Calculated properties

According to a mean-field microkinetic model on optB88-vdW//rev-vdW-DF2 (worse than guessing on published processes), thermal ALD of NiSi on Ni/Si-terminated NiSi(010) (axes b < a < c) from Ni(acac)2, then SiH2Cl2 (doses: 10 Pa for 2 s then 100 Pa for 10 s, with 5 s purges, acac: acetylacetonate) (remark: this model missed its lab check; the precursor already loosens a ligand as it lands; the model has no sink for the precursor's carbon, so any that stays limits growth; saturation is unsure, as dense layers rebuild the surface; no growth of NiSi, with solid SiO2 favoured; that may be false, as this functional puts deposition too far uphill) has a net growth per cycle (GPC) of Ni at 400 °C of 0.00 atoms/nm² and a net growth per cycle (GPC) of Si at 400 °C of 0.00 atoms/nm².

At the level of a mean-field microkinetic model on optB88-vdW//rev-vdW-DF2 (worse than guessing on published processes), Ni(acac)2/O2 thermal ALD of Ni on the Ni(111) substrate with an extra CH3OH step ending each cycle (doses: 10 Pa for 2 s then 100 Pa for 10 s then 100 Pa for 10 s, with 5 s purges, acac: acetylacetonate) (remark: this model missed its lab check; the model has no sink for the precursor's carbon, so any that stays limits growth; saturation is unsure, as dense layers rebuild the surface; self-limited growth) shows a net growth per cycle (GPC) of Ni at 200 °C of 0.21 atoms/nm², a net growth per cycle (GPC) of Ni at 300 °C of 1.6 atoms/nm² and a net growth per cycle (GPC) of Ni at 400 °C of 1.0 atoms/nm².